Simulation summary

We ran DFT-LDA on monoclinic HfPt2S6 [C2/m] (remark: doubtful) and found that its electron effective mass is 0.77 m_e.